(101) surface of α-cristobalite SiO2 with a single-silanol density of 4.9 nm⁻², N atom (in C4H13N2OZr; bonded to 2 C and Zr; accepting an H bond from O; one of 2 alike) of the adsorbed product of the step O-Zr(NMe2)3* + H2O → O-Zr(NMe2)2(OH)* + HNMe2 (earlier: Zr(NMe2)4 binds at O-H and loses NMe2 as HNMe2), surface concentration Γ = 0.61 nm⁻² by HSE06 ΔSCF on r2SCAN+rVV10 geometries (remark: not checked against measurements; the product may have lower forms) → core-level N 1s binding-energy shift (relative to N bonded to 2 C and Zr in gaseous Zr(NMe2)4) 0.60 eV